Computed values

| Formula | Space group | expt. | Method | Remark | Result |
|---|---|---|---|---|---|
| Al2VO5 | Cmcm, no. 63 | - | DFT-HSE06 | the magnetic order is undecided | largest atomic magnetic moment 0.77 Bohr magnetons; μ_0M_s 0.15 T; energy advantage of parallel spin alignment over the best alternative arrangement 0.0 meV per magnetic atom |
| FeCoGa | P-3m1 | - | DFT-r2SCAN | - | largest atomic magnetic moment 2.96 Bohr magnetons; μ_0M_s 1.27 T; unsigned degree of spin polarisation at E_F 21 %; energy advantage of parallel spin alignment over the best alternative arrangement 51 meV per magnetic atom |
| L12 MnPt3 | - | ordered moment 3.72 μB (for Mn, Mn site, incompletely ordered alloy, polarized neutron diffraction), saturation magnetisation 0.5 T (AuCu3 type, 293 K) | DFT-r2SCAN | - | largest atomic magnetic moment 4.06 Bohr magnetons; μ_0M_s 0.89 T; unsigned degree of spin polarisation at E_F 22 %; energy advantage of parallel spin alignment over the best alternative arrangement 29 meV per magnetic atom |
| Ti6PtAu | Pm-3, no. 200 | - | DFT-r2SCAN | - | largest atomic magnetic moment 0.28 Bohr magnetons; μ_0M_s 0.00 T; unsigned degree of spin polarisation at E_F 0.00 %; energy advantage of parallel spin alignment over the best alternative arrangement -7 meV per magnetic atom |